Computed values

crystal & space group & system & experimental value & theory & remark & result \\
\hline
LaO$_8$ScTa$_2$ & P2, #3 & - & - & r2SCAN & doubtful & harmonic average of the effective mass of holes over crystal directions 4.923 m0 \\
Ca$_{2}$SbTaO$_{6}$ & #87 & - & - & RPBE & - & harmonic average of the effective mass of holes over crystal directions 0.383 m0 \\
3C-SiC & - & - & hole mass 0.45 m_e (3C) & revPBE & - & harmonic average of the effective mass of holes over crystal directions 0.481 m0 \\
anatase HfO2 & I41/amd & - & - & SCAN & doubtful & harmonic average of the effective mass of holes over crystal directions 1.081 m0 \\
YAlGa2N4 & I-4 & -1.6% uniaxial strain along [001] & - & PBEsol & - & harmonic average of the effective mass of holes over crystal directions 1.680 m0; energy relative to the unstrained structure 0.692 meV/atom; σ$_{uniaxial}$ (tensile > 0) -1.031 GPa \\
InAlO$_{3}$ & #161 & - & - & r2SCAN & doubtful & harmonic average of the effective mass of holes over crystal directions 2.788 m0 \\
RbSbF$_{6}$ & #148 & - & - & LDA & doubtful & harmonic average of the effective mass of holes over crystal directions 4.765 m0 \\
KSn$_{2}$Cl$_{5}$ & #140 & at 2 GPa & - & PBE & - & harmonic average of the effective mass of holes over crystal directions 1.270 m0 \\
Ge$_{2}$Al$_{2}$O$_{5}$ & #164 & on the lattice of Ge2Ga2O5 & - & r²SCAN+rVV10 & - & harmonic average of the effective mass of holes over crystal directions 1.242 m0 \\
RbInSiO$_{4}$ & #173 & - & - & LDA & doubtful & harmonic average of the effective mass of holes over crystal directions 4.206 m0 \\
MgCd$_{2}$ZnTe$_{4}$ & #8 & +4.5% shear strain between [100] and [010] & - & PBEsol & - & harmonic average of the effective mass of holes over crystal directions 0.222 m0; energy relative to the unstrained structure 2.337 meV/atom; shear component of the stress tensor 0.511 GPa \\
Sr$_{2}$HfGeO$_{6}$ & #225 & - & - & r²SCAN+rVV10 & - & harmonic average of the effective mass of holes over crystal directions 1.176 m0; G$_{Hill}$ 116.5 GPa; Young's modulus (Voigt–Reuss–Hill average) 290.9 GPa; elastic tensor component C$_{11}$ 352.5 GPa; elastic tensor component C$_{12}$ 112.7 GPa \\
W3MoS6Se2 & Imm2 & +2% biaxial strain in the (010) plane, other dimensions held & - & GFN1-xTB (tight binding) & - & harmonic average of the effective mass of holes over crystal directions 0.865 m0; energy relative to the unstrained structure 9.239 meV/atom; ⟨σ$_{∥}$⟩ (tension positive) 4.053 GPa \\
HfF$_{2}$I$_{2}$ & #65 & at 1 GPa & - & PBE+D3(BJ) & - & harmonic average of the effective mass of holes over crystal directions 0.668 m0 \\
ordered WSe$_{0.75}$Te$_{1.25}$ & #156 & +0.8% biaxial strain in the (0001) plane & - & rev-vdW-DF2 & - & harmonic average of the effective mass of holes over crystal directions 1.381 m0; energy relative to the unstrained structure 1.578 meV/atom; ⟨σ$_{∥}$⟩ (tension positive) 1.377 GPa \\
SrMgTi$_{2}$O$_{6}$ & #99 & - & - & PBE & doubtful & harmonic average of the effective mass of holes over crystal directions 1.618 m0 \\
TiSiC$_{2}$ & #160 & +1.6% uniaxial strain along [0001], other dimensions held & - & PBEsol & - & harmonic average of the effective mass of holes over crystal directions 1.422 m0; energy relative to the unstrained structure 3.367 meV/atom; σ$_{uniaxial}$ (tensile > 0) 5.775 GPa \\
NaLaSn2O6 & I-42m & - & - & WC & doubtful & harmonic average of the effective mass of holes over crystal directions 1.398 m0 \\
ordered InSe$_{0.875}$S$_{0.125}$ & #156 & +0.75% shear strain between [11-20] and [0001] & - & PBE+D3(BJ) & - & harmonic average of the effective mass of holes over crystal directions 0.112 m0; energy relative to the unstrained structure 0.054 meV/atom; shear component of the stress tensor 0.080 GPa \\
ordered MgS$_{0.8}$Se$_{0.2}$ & #139 & - & - & LDA & - & harmonic average of the effective mass of holes over crystal directions 0.458 m0; G$_{Hill}$ 55.62 GPa; Young's modulus (Voigt–Reuss–Hill average) 135.6 GPa; elastic tensor component C$_{11}$ 153.9 GPa; elastic tensor component C$_{12}$ 45.33 GPa \\
HfTiO4 & P-421m & - & - & PBEsol & - & harmonic average of the effective mass of holes over crystal directions 2.407 m0 \\
SnSi2Ge3 & Imm2 & - & - & r2SCAN & - & harmonic average of the effective mass of holes over crystal directions 0.089 m0 \\
ordered Sc$_{0.5}$Ga$_{0.5}$N & #115 & +1.5% uniaxial strain along [100] & - & GLLB-SC & - & harmonic average of the effective mass of holes over crystal directions 1.590 m0 \\
Ba$_{2}$HfPbO$_{6}$ & #123 & - & - & PBEsol & doubtful & harmonic average of the effective mass of holes over crystal directions 1.121 m0 \\